crystal; space group; system; functional; volume [A^3/atom]
TiTaAl2; P3m1; -2.4% biaxial strain in the (0001) plane; SevenNet-l3i5 (machine-learned potential); 16.7
ruthenium cobalt silicide RuCoSi4; R-3m; P = 5 GPa; MACE-MPA-0 (machine-learned potential); 13.7